First-principles data

crystal, space group, system, theory, remark, result
alpha-quartz SiO2, P3221, "As on Si's site next to Ga on Si's site, in its lowest form at each charge", HSE06, the supercell may bias an open shell's anisotropy; not checked against measurements, "slope of the formation energy with tensile biaxial strain in the (001) plane (charge +1, Fermi level at the valence band top) 14 meV/%; slope of the formation energy with tensile strain under uniaxial stress along [100] (charge +1, Fermi level at the valence band top, minimum over orientations) -5 meV/%; slope of the formation energy with tensile strain under uniaxial stress along [100] (charge +1, Fermi level at the valence band top, maximum over orientations) 25 meV/%"
m-ZrO2, -, "vanadium substitutional on Zr, charge-state-specific ground-state geometry", r2SCAN, the supercell may bias an open shell's anisotropy; not checked against measurements, slope of the formation energy with tensile biaxial strain in the (001) plane (charge 0) 133 meV/%; slope of the formation energy with tensile strain under uniaxial stress along [100] (charge 0) 36 meV/%
α-CaF2, -, "F_i–F_i pair, charge-state-specific ground-state geometry", HSEsol, the supercell may bias an open shell's anisotropy; not checked against measurements, "slope of the formation energy with tensile biaxial strain in the (001) plane (charge 0, minimum over orientations) -136 meV/%; slope of the formation energy with tensile biaxial strain in the (001) plane (charge 0, maximum over orientations) -99 meV/%; slope of the formation energy with tensile strain under uniaxial stress along [110] (charge 0, minimum over orientations) -59 meV/%; slope of the formation energy with tensile strain under uniaxial stress along [110] (charge 0, maximum over orientations) -13 meV/%"
cubic Y2O3, Ia-3, "Fe_Y center, charge-state-specific ground-state geometry", r2SCAN, the supercell may bias an open shell's anisotropy; not checked against measurements, "slope of the formation energy with tensile biaxial strain in the (001) plane (charge 0) 110 meV/%; slope of the formation energy with tensile strain under uniaxial stress along [110] (charge 0, minimum over orientations) 31 meV/%; slope of the formation energy with tensile strain under uniaxial stress along [110] (charge 0, maximum over orientations) 57 meV/%"
monoclinic Ga2O3, -, "Fe_Ga–S_O pair, charge-state-specific ground-state geometry", r2SCAN, the supercell may bias an open shell's anisotropy; not checked against measurements, "slope of the formation energy with tensile biaxial strain in the (001) plane (charge -1, Fermi level at the valence band top) -180 meV/%; slope of the formation energy with tensile strain under uniaxial stress along [100] (charge -1, Fermi level at the valence band top) -16 meV/%"
HfO2 (hafnium oxide), Pca21, "Al_Hf–Ti_Hf pair, charge-state-specific ground-state geometry", HSE06, the pair may not be bound; the supercell may bias an open shell's anisotropy; not checked against measurements, "slope of the formation energy with tensile biaxial strain in the (001) plane (charge -2, Fermi level at the valence band top) -25 meV/%; slope of the formation energy with tensile strain under uniaxial stress along [100] (charge -2, Fermi level at the valence band top) -23 meV/%"